Computed values

Crystal; Symmetry; System; Theory; Result
B2Pt3; R-3c, no. 167; C_B, 1 in 16; MS0; D(E) averaged from about 0.4 eV below to about 0.4 eV above E_F 0.169 states/eV per atom
TaSnSe2; P-6m2; -; PBEsol; calculated band gap 0.00 eV
Ti5Ru6As; Immm; -; PBEsol; minimum optical phonon frequency ω_min at the Γ point (imaginary modes negative) 135.9 cm^-1
TiRh3Au5; Imm2; -; r2SCAN; average nearest-neighbor distance around Au (CN = 12) 2.845 Å
ordered Cd0.75Hg0.25Te; Amm2, no. 38; As_Te (next to 4 Cd), 1 in 16; PBEsol; calculated energy gap between occupied and unoccupied states 0.000 eV
CuAu3Ag6; C2; -; EAM (force field); "G_H 36.06 GPa; aggregate Young's modulus Y (VRH) 98.78 GPa; highest Gamma-point phonon wavenumber of the calculated cell 182.2 cm^-1; E_mix (ref. Au2Ag3 and Cu2Ag3, both Immm) -11.07 meV per atom; ν (Hill average) 0.369; isotropic aggregate V_P 3.637 km/s"
Al2BP3(100) surface; Imm2, no. 44; 3.6 Å film; PBEsol; E_vac − E_CBM 4.00 eV
Hf2TaSe3Te3; Cm; -; rVV10; calculated band gap 0.00 eV